LC-ωPBE-D3(BJ)/SMD//B3LYP-D4 with no outer waters gives the aqueous conversion of [Mn(C3H2O4)2(H2O)2]²⁻ (octahedral, sextet, ligand bound by 4 carboxyl O) to [Mn(C3H2O4)2(H2O)]²⁻ (trigonal bipyramidal, sextet, ligand bound by 4 carboxyl O) (balanced by liquid water; ligand, in any protonation state: malonate) (remark: not checked against measurements) a standard free energy change ΔG° at 25 °C of -0.9 kJ mol⁻¹.
r2SCAN+rVV10 gives Mg6 cluster on Ru(0001) (not reacted with the substrate) (remark: this method missed its lab check; the program warned about an electronic state) an energy of the heaped or upright form relative to the flat-lying form of 1.16 eV.
HSE06 on r2SCAN+rVV10 geometries gives wurtzite GaN with 33.3% Lu on the cation sublattice (biaxially strained (-1%) (0001) film, single Ga32Lu16N48 SQS, coherent polarization reversal through the layered hexagonal phase) (remark: not checked against measurements) a polarization reversal barrier of 406.7 meV per formula unit.
GGA-PBEsol gives the isolated Ti adatom on Rh(111) at an A step (square microfacet) (remark: the same calculation in r2SCAN+rVV10 missed its lab check on barriers) a hopping activation energy on the upper side of the step, on the terrace of 0.311 eV, a diffusion barrier for hopping along the lower step edge of 0.472 eV, a downhill hopping barrier across the step, from the upper edge of 0.754 eV, an additional step-edge barrier for hopping down, taken as descent saddle energy minus terrace saddle energy of 0.722 eV, a downhill exchange barrier at the step, from the upper edge of 0.427 eV and an excess energy of the exchange-descent transition state over the terrace-diffusion transition state of 0.395 eV.
r²SCAN gives Al on Y's site in cubic Y2O3 (space group Ia-3) (on the Y site with 6 O neighbours at a mean 2.28 Å, net spin 1 μB at charge +1 and 0 μB at charge 0) a total mass-weighted distortion ΔQ (+1/0) of 2.07 amu^½ Å and a max. atomic displacement, +1/0 of 0.14 Å.
TASK gives Ga-on-Hf substitutional defect near the amorphous HfO2/amorphous InGaZn4O7 heterointerface (a-HfO2 side, 6.0 Å from interface 2, site with 6 O nearest neighbors) (remark: one site in one model; one charge is only metastable; the glass itself may hold the carrier; involves a charge at which the stack's own anions bond to each other; the same calculation in HSE06 missed its lab check) an ε(+2/+1) − E_VBM, a-InGaZn4O7 of -0.94 eV.
LAK on r2SCAN geometries gives an O atom (bonded to 1 In and 2 Ga; 3.22 Å from the defect) at an O vacancy (charge +2; the missing O was bonded to 3 In and 1 Ga; nearest metals In at 2.4 Å, In at 2.5 Å, In at 2.5 Å, Ga at 2.5 Å and Ga at 3.2 Å) in amorphous In-Ga-Zn oxide (In:Ga:Zn = 1:4:1) (remark: such values missed their lab check; a learned potential made the glass; includes a lasting rearrangement of the glass) a ¹⁷O quadrupolar coupling constant C_Q of 6.26 MHz.
LDA on r2SCAN+rVV10 geometries predicts that an unsupported w-ZnO(0001) film (P6_3mc, 6 cation layers) (2×2 slab, F⁻ on the positive side and H⁺ on the negative side, each at a coverage of 4 per 36 Å²) (remark: not checked against measurements; the relaxation didn't fully converge; unsure, as the film's gap is nearly or fully closed in r2SCAN+rVV10; without spin, though a triplet is lower in r2SCAN+rVV10; includes the effect of the field from its faces' net charge) has a surface excess energy per unit area relative to the parent crystal and gaseous HF at 0 K, averaged over both sides of 0.901 J m-2 and a 0 K formation energy E_form relative to wurtzite bulk (P63mc) and HF(g) of 169.5 meV per cation.